{"formula": "InGaZnO4 (amorphous, low density, 5.24 g/cm³)", "case": "O atom (bonded to 3 In and 1 Ga at 1.89 to 2.26 Å), pristine, quenched model 6", "xc": "LAK on r²SCAN geometries", "remark": "such values missed their lab check; a learned potential made the glass", "¹⁷O C_Q [MHz]": -2.31}